| formula | symmetry | system | method | remark | ΔE_sub [eV] |
|---|---|---|---|---|---|
| ScInO3 | R3 | point defect Ge_In (site 1 of 2), sublattice concentration 1/8 | PET-OMat-S (machine-learned potential) | - | 0.96 |
| Ca2InGaN2 | P4mm | point defect Y_Ca (site 1 of 2), sublattice concentration 1/8 | PET-OMat-S (machine-learned potential) | - | -1.61 |
| Pd3AuBi6Sb2 | R-3 | Hg substituting for Au, 1 in 4 | optB88-vdW | doubtful: it includes the strain energy of another functional's geometry | 0.68 |
| corundum-type titanium(III) oxide | - | point defect Al_Ti, sublattice concentration 1/16 | SevenNet-0 (machine-learned potential) | - | 0.13 |
| ZrSnS2Se2 | C2/m | point defect Pt_Sn, sublattice concentration 1/6 | HSE06+D3(BJ) | - | 0.17 |
| cubic Laves phase TaCr2 | - | point defect Ir_Cr, sublattice concentration 1/16 | DFT-PBEsol | - | -0.57 |
| Ga3Al3N5P | Cm | point defect O_N (site 1 of 5), sublattice concentration 1/15 | hybrid DFT (HSE06) | doubtful: it includes the strain energy of another functional's geometry | -0.59 |
| Sr2Au3Sn4Ge | C222 | point defect Pt_Au (5-fold site), sublattice concentration 1/9 | hybrid DFT (HSE06) | - | -1.00 |
| TaMoN | P4/nmm | point defect Mn_Ta, sublattice concentration 1/8 | hybrid DFT (HSE06) | - | 1.65 |
| ScGeTe3 | - | Se substituting for Te (next to 3 Ge and 3 Sc) in a sheet, 1 in 12 | PET-OMAD-S (machine-learned potential) | - | -0.65 |
| lithium aluminum telluride (LiAlTe2) | I-42d | point defect Zn_Al, sublattice concentration 1/10 | vdW-DF-cx | doubtful: it includes the strain energy of another functional's geometry | 1.53 |
| VSn4S3Se7 | P3m1 | point defect Sb_Sn (site 2 of 4), sublattice concentration 1/12 | r2SCAN+D3(BJ) | doubtful: it includes the strain energy of another functional's geometry | 0.90 |
| RuCo4Si5 | P4/mmm | Ni substituting for Co (next to 5 Co, 1 Ru and 8 Si), 1 in 16 | DFT-PBEsol | - | 0.30 |
| TiCoGe | Pnma | Si substituting for Ge, 1 in 8 | hybrid DFT (HSE06) | - | -0.62 |
| CsRbTeSe | P3m1 | point defect Sb_Te, sublattice concentration 1/9 | DFT-PBEsol | - | 1.46 |
| Sr2MgIr4Sb3 | C222 | Pt substituting for Ir (site 1 of 3), 1 in 12 | optB88-vdW | doubtful: it includes the strain energy of another functional's geometry | -0.55 |
| La3Cu4Al4 | I-42m | Co substituting for Cu, 1 in 12 | DFT (r2SCAN) | - | 0.59 |
| TiPd2 | I4/mmm | point defect In_Pd, sublattice concentration 1/18 | rVV10 | doubtful: it includes the strain energy of another functional's geometry | 0.04 |
| In3GaP2Sb2 | P1 | point defect Zn_Ga, sublattice concentration 1/4 | mBEEF | doubtful: it includes the strain energy of another functional's geometry | 0.34 |
| Cd2ZnTe3 | P1 | point defect Al_Zn (site 2 of 2), sublattice concentration 1/4 | r2SCAN+D3(BJ) | - | 1.15 |
| V3TaNb2C6 | P-1 | point defect W_Nb, sublattice concentration 1/4 | hybrid DFT (HSE06) | doubtful: it includes the strain energy of another functional's geometry | 1.61 |
| Hg6SSe2Te3 | P1 | I substituting for Te (site 1 of 3), 1 in 9 | DFT-PBEsol | - | -0.22 |
| ordered Ba0.25Ca0.75Al2 | P3m1 | point defect Ti_Ca (next to 12 Al, 3 Ba and 1 Ca), sublattice concentration 1/9 | hybrid DFT (HSE06) | doubtful: it includes the strain energy of another functional's geometry | 1.18 |
| arsenic telluride (As2Te3) | P-1 | point defect P_As (3-fold site), sublattice concentration 1/20 | MS1 | doubtful: it includes the strain energy of another functional's geometry | 0.47 |
| Nb2W2S5Se3 | Pm | Sb substituting for Se (site 1 of 3), 1 in 6 | PET-OMAD-S (machine-learned potential) | doubtful: it includes the strain energy of another functional's geometry | 1.79 |
| Mg5Pt6Al | Immm | point defect Fe_Pt (13-fold site), sublattice concentration 1/12 | rev-vdW-DF2 | doubtful: it includes the strain energy of another functional's geometry | 2.25 |
| Ti3N | R-3c | substitutional vanadium impurity at the titanium site, sublattice concentration 1/24 | r2SCAN+SOC | doubtful: it includes the strain energy of another functional's geometry | 0.45 |
| La3Co2Sn7 | P2/m | point defect Zn_Co, sublattice concentration 1/4 | vdW-DF-cx | doubtful: it includes the strain energy of another functional's geometry | 0.46 |
| NbMoB2 | Amm2 | point defect Ta_Nb, sublattice concentration 1/7 | DFT (r2SCAN) | - | -0.02 |
| In3PAsSb | Pm | Si substituting for As (site 1 of 2), 1 in 4 | DFT (LDA) | doubtful: it includes the strain energy of another functional's geometry | 1.16 |
| In2Ga2S3Te3 | - | point defect P_S (site 1 of 3) in a sheet, sublattice concentration 1/6 | MACE-MPA-0 (machine-learned potential) | - | 1.34 |
| Cu3Au-type PdCu3 | - | point defect Y_Pd, sublattice concentration 1/8 | optB88-vdW | doubtful: it includes the strain energy of another functional's geometry | 0.31 |